Calculated properties

When the (001) surface of ZrInSn (Cmcm) (6.2 Å film) is calculated with DFT-PBEsol, the work function Φ is 4.05 eV.
When Nb<sub>5</sub>Te<sub>4</sub> (I4/m, No. 87) is calculated with DFT-r2SCAN, the unit-cell edge length a is 10.37 Å and the c is 3.721 Å. In experiments on it, a = 10.231, c = 3.719 Å (Ti5Te4 type).